Within HSE06 with spin–orbit coupling, conduction-band electrons in orthorhombic TlHgAsS3 [Cmce, #64] is found to have a thermopower at 300 K for a doping level of 1e+21 cm⁻³ of -66 μV/K.
Within r2SCAN with spin–orbit coupling, tetragonal LaCo2SiP [I4mm, #107] is found to have a Si orbital moment for magnetization along the c axis of -0.004 Bohr magnetons, a lanthanum orbital moment m_orb for S ∥ a of -0.007 Bohr magnetons and a cobalt orbital moment m_orb for S ∥ a of 0.028 Bohr magnetons.
tetragonal intermetallic Ni3Pt2Au [P4/mmm, #123] was studied in r2SCAN with spin–orbit coupling, where its Pt orbital moment for magnetization along the c axis equals 0.102 Bohr magnetons and its platinum orbital moment m_orb for S ∥ a equals 0.117 Bohr magnetons.
Ge vacancy in InGeSe [R-3m] was studied in DD-RSH-CAM, where its trap level E_t − E_v (−/0) equals 0.27 eV, its trap depth E_c − E_t (−/0) equals 0.67 eV, its trap level E_t − E_v (2−/−) equals 0.53 eV and its trap depth E_c − E_t (2−/−) equals 0.41 eV.
Li2AuNpO6 [C2/m] was studied in DFT-r2SCAN, where its Li-site field-gradient asymmetry parameter equals 0.07, its gold electric field gradient (V_zz) equals 11.9 ×10²¹ V/m² and its Au-site field-gradient asymmetry parameter equals 0.55.
Within r2SCAN+rVV10, HfP2Se6 [R3] is found to have a one-dimensional rms displacement of Hf atoms at 0 K of 0.035 Å, a one-dimensional rms displacement of P atoms at 0 K of 0.047 Å and a one-dimensional rms displacement of Se atoms at 0 K of 0.047 Å.
Within r2SCAN with spin–orbit coupling, tetragonal intermetallic CrNi6Ag [P4/mmm, #123] is found to have a Cr orbital moment for magnetization along the c axis of 0.006 Bohr magnetons and a chromium orbital moment m_orb for S ∥ a of 0.008 Bohr magnetons.
tetragonal cesium nickel iodide Cs2NiI4 [P4/mmm, #123] was studied in DFT-HSE06, where its computed electronic band gap equals 2.1 eV.
The 193Ir Mössbauer spectrum of Mn2CoIr [I-4m2] was studied in DFT-r2SCAN, where its nuclear quadrupole splitting of Ir equals 0.80 mm/s, its iridium electric field gradient (V_zz) equals 5.19 ×10²¹ V/m² and its Ir-site field-gradient asymmetry parameter equals 0.00.
Electrons in YAs3O9 [Cc] was studied in r2SCAN with spin–orbit coupling, where its thermopower at 600 K for a doping level of 1e+21 cm⁻³ equals -34 μV/K.
Within r2SCAN with spin–orbit coupling, monoclinic Cs2TcBr2Cl4 [C2/m, #12] is found to have a Tc orbital magnetic moment (spin quantization axis along [−0.35 0 1]) of 0.006 Bohr magnetons, a Br orbital magnetic moment (spin quantization axis along [−0.35 0 1]) of 0.002 Bohr magnetons, a Tc orbital magnetic moment (spin quantization axis along b) of 0.010 Bohr magnetons and a Br orbital magnetic moment (spin quantization axis along b) of 0.003 Bohr magnetons.
rhombohedral intermetallic Nb2Cr3Mn [R-3m, #166] was studied in r2SCAN with spin–orbit coupling, where its MAE per unit volume equals 0.17 MJ/m³, its magnetocrystalline anisotropy energy equals 0.023 meV per magnetic atom, its μ₀H_a equals 1.2 T, its magnetic hardness parameter equals 1.24 and its theoretical (BH)_max equals 28 kJ/m³.
Within r2SCAN with HSE06 band edges, yttrium-site manganese in bixbyite Y2O3 (8a position (0, 0, 0), optimal growth conditions for forming this defect) is found to have an energy of defect formation with the Fermi level at the gap centre of 1.34 eV.
Within r2SCAN and HSE06, Ba2Cu2US5 [C2/m] is found to have a static dielectric constant of 13.
Within HSE06 with spin–orbit coupling, electrons in SrCa2(PO4)2 [R-3m] is found to have a thermopower at 300 K for a doping level of 1e+18 cm⁻³ of -622 μV/K, a thermopower at 300 K for a doping level of 1e+19 cm⁻³ of -424 μV/K, a thermopower at 300 K for a doping level of 1e+20 cm⁻³ of -230 μV/K and a thermopower at 300 K for a doping level of 1e+21 cm⁻³ of -67 μV/K.
Within DFT-r2SCAN, tetragonal intermetallic Ba2PdPt4Sn3 [P-4m2, #115] is found to have a palladium electric field gradient (V_zz) of -0.53 ×10²¹ V/m².